DFT results

Within DFT (PBEsol), a sheet of PtSe2 (+4% uniaxial strain in its plane, at right angles to a shortest lattice vector, other dimensions held) is found to have a conduction band minimum below the vacuum level of 4.46 eV. Within PBE0@PBE, a 2D form of HfZrSn<sub>4</sub>S<sub>12</sub> (+4% uniaxial strain along a shortest lattice vector, other dimensions held) is found to have a conduction band minimum below the vacuum level of 5.04 eV. Within r2SCAN meta-GGA, a sheet of AlOCl is found to have a conduction band minimum below the vacuum level of 1.42 eV. Within PW91, a sheet of W2SSe3 (+1% uniaxial strain in its plane, at right angles to a shortest lattice vector) (remark: doubtful) is found to have a conduction band minimum below the vacuum level of 3.65 eV. A 2D form of molybdenum disulphide (+1.6% uniaxial strain in its plane, at right angles to a shortest lattice vector, other dimensions held) was studied in DFT (PBEsol), where its conduction band minimum below the vacuum level equals 4.26 eV. A 2D form of GeSSe was studied in DFT (PBE) (remark: doubtful), where its conduction band minimum below the vacuum level equals 5.56 eV. Within PBE+D3(BJ), a 2D form of AsSbSTe<sub>2</sub> (-1.5% biaxial strain in its plane) (remark: doubtful) is found to have a conduction band minimum below the vacuum level of 4.86 eV. Within LDA+U, a 2D form of ZnSnBr<sub>6</sub> is found to have a conduction band minimum below the vacuum level of 5.13 eV.